Calculated properties

| Formula | Case | Theory | Remark | Result |
|---|---|---|---|---|
| adsorbate-free Ru (0001) facet | surface Ru atom (bonded to 9 Ru, and to C of the adsorbate; level with the adsorbate-free surface's top heavy atom) beside intact adsorbed ZrCp(NMe2)3, coverage 0.99 per nm² | PBEsol ΔSCF on r²SCAN+rVV10 geometries | its lab check passed, but had no case like this; partly dissociated, with a bond stretched by over 18% | core-level Ru 3d5/2 binding energy (from the Fermi level, calibrated to one measured line) 279.61 eV; core-level Ru 3d5/2 binding-energy shift (relative to the substrate's own line) -0.38 eV |
| RuAl(110) (clean surface) | surface Ru atom (bonded to 6 Al and 4 Ru, and to O of the adsorbate; level with the adsorbate-free surface's top heavy atom) beside intact adsorbed phenol, coverage 1.00 per nm² | RPBE ΔSCF on r²SCAN+rVV10 geometries | its lab check passed, but had no case like this; its calibration, in a metal, may not carry over | core-level Ru 3d5/2 binding energy (from the Fermi level, calibrated to one measured line) 278.63 eV |
| adsorbate-free Rh (111) facet | Ru atom (in C5H5Ru; bonded to 5 C, and to 3 Rh of the surface) of reacted RuCp2 (split into C5H5Ru (on Rh) and C5H5 (on Rh)), coverage 1.01 per nm² | r²SCAN ΔSCF on r²SCAN+rVV10 geometries | its lab check passed, but had no case like this; its calibration, in a metal, may not carry over; other products may be lower; less sure for a transition metal in a compound | core-level Ru 3d5/2 binding energy (from the Fermi level, calibrated to one measured line) 279.69 eV |
| Ge(100)(2×1) with 0.5 ML OH and 0.5 ML H paired on each dimer, with OH confined to one side of the row | Ru atom (in HO4Ru; bonded to 4 O) of reacted RuO4 (turned into HO4Ru (with H from the slab, on Ge)), coverage 0.78 per nm² | HSE06 ΔSCF on r²SCAN+rVV10 geometries | its lab check passed, but had no case like this; its calibration, in a metal, may not carry over; other products may be lower; less sure, as electrons probably drifted into a level that the hole pulls down; less sure for a transition metal in a compound | core-level Ru 3d5/2 binding energy (from the vacuum level of the adsorbate-free surface, calibrated to one measured line) 287.71 eV |
| GaAs(110) (clean surface) | Ru atom (bonded to 4 O, and to As of the surface) of intact adsorbed RuO4, coverage 0.74 per nm² | HSE06 ΔSCF on r²SCAN+rVV10 geometries | its lab check passed, but had no case like this; partly dissociated, with a bond stretched by over 18%; its calibration, in a metal, may not carry over; a bond of the surface opens; less sure, as electrons probably drifted into a level that the hole pulls down; functionals disagree widely; less sure for a transition metal in a compound | core-level Ru 3d5/2 binding energy (from the vacuum level of the adsorbate-free surface, calibrated to one measured line) 288.80 eV |
| hydroxylated α-Al2O3(0001) termination with 15.3 μ-OH/nm² | Ru atom (in a molecule with no bond to the surface; bonded to 10 C) of intact adsorbed RuCp2, coverage 0.73 per nm² | PBEsol ΔSCF on r²SCAN+rVV10 geometries | its lab check passed, but had no case like this; its calibration, in a metal, may not carry over; less sure for a transition metal in a compound | core-level Ru 3d5/2 binding energy (from the vacuum level of the adsorbate-free surface, calibrated to one measured line) 284.85 eV |